Calculated properties

optB88-vdW//rev-vdW-DF2 predicts that an overlayer of H atoms on hexagonal MoSi₂(101̄1) (Si termination) (A = 1.07 nm²) (remark: not checked against measurements) has an E_form per adsorbate (mean, 0.9 nm⁻², H₂(g) reference) of -0.43 eV, an E_form per adsorbate (mean, 3.7 nm⁻², H₂(g) reference) of -0.38 eV, an E_form per adsorbate (mean, 5.6 nm⁻², H₂(g) reference) of -0.34 eV, an E_form per adsorbate (mean, 11.2 nm⁻², H₂(g) reference) of -0.26 eV, an E_form per adsorbate (mean, 13.1 nm⁻², H₂(g) reference) of -0.23 eV and an E_form per adsorbate (mean, 15.0 nm⁻², H₂(g) reference) of -0.22 eV.
optB88-vdW//rev-vdW-DF2 gives Mo adatoms on Mo(111) (A = 1.2 nm²) (remark: not checked against measurements) an E_f per adsorbate at 0.8 nm⁻² (average, referenced to bulk Mo) of 0.19 eV, an E_f per adsorbate at 5.8 nm⁻² (average, referenced to bulk Mo) of -0.01 eV and an E_f per adsorbate at 17.5 nm⁻² (average, referenced to bulk Mo) of 0.01 eV.
r2SCAN+rVV10//rev-vdW-DF2 gives an adlayer of CN on Ru(10-11) (0.93 nm² cell) an adsorbate formation energy, averaged over all adsorbates at 1.1/nm², with respect to CH₄(g), NH₃(g) and H₂(g) of 1.23 eV, an adsorbate formation energy, averaged over all adsorbates at 2.2/nm², with respect to CH₄(g), NH₃(g) and H₂(g) of 1.23 eV, an adsorbate formation energy, averaged over all adsorbates at 3.2/nm², with respect to CH₄(g), NH₃(g) and H₂(g) of 1.28 eV, an adsorbate formation energy, averaged over all adsorbates at 4.3/nm², with respect to CH₄(g), NH₃(g) and H₂(g) of 1.39 eV, an adsorbate formation energy, averaged over all adsorbates at 5.4/nm², with respect to CH₄(g), NH₃(g) and H₂(g) of 1.58 eV and an adsorbate formation energy, averaged over all adsorbates at 7.6/nm², with respect to CH₄(g), NH₃(g) and H₂(g) of 1.84 eV.
RPBE//rev-vdW-DF2 gives surface-bound SiCl on the (111) facet of rhodium (A = 1.01 nm²) (remark: at best metastable in rev-vdW-DF2; may be far too high, as forms that rebuild the surface were set aside) an adsorbate formation energy, averaged over all adsorbates at 10.9/nm², with respect to SiH₄(g), HCl(g) and H₂(g) of -1.28 eV.